DFT results

| Crystal | Theory | Remark | Result |
|---|---|---|---|
| a single Cu adatom at a close-packed step, with Ge in every second site of its edge, of Cu(100) | transition-state theory on r2SCAN+rVV10 | this method missed its lab check on barriers; the added element's arrangement is assumed | per-path rate constant for adatom hopping on the terrace at 25 °C 90 s⁻¹; per-path rate constant for adatom hopping on the terrace at 100 °C 12000 s⁻¹; per-path rate constant for adatom hopping on the terrace at 250 °C 3.3e+06 s⁻¹; per-path rate constant for adatom hopping on the terrace at 400 °C 7.3e+07 s⁻¹ |
| one adsorbed copper atom at a step with a triangular microfacet (B type) on the (0001) surface of ruthenium | transition-state theory on PBEsol | the same calculation in r2SCAN+rVV10 missed its lab check on barriers | per-path rate constant for adatom hopping on the terrace at 25 °C 1.2e+10 s⁻¹; per-path rate constant for adatom hopping on the terrace at 100 °C 3.3e+10 s⁻¹ |